DFT results

| Compound | Symmetry | Case | Method | Remark | Highest optical phonon frequency at Γ [cm⁻¹] |
|---|---|---|---|---|---|
| delta1-MoN | - | sheared by +3.6% between the [11-20] and [0001] axes | DFT (PBEsol) | without LO-TO splitting | 558 |
| C49 HfSi2 | Cmcm | +1.5% biaxial strain in the (010) plane, other dimensions held | DFT (r2SCAN) | without LO-TO splitting | 431 |
| monoclinic SeF4 | P21, monoclinic | - | rVV10 | without LO-TO splitting | 658 |
| triclinic Au4Sn2Se3STe2 | P1, triclinic | - | DFT (r2SCAN) | without LO-TO splitting | 348 |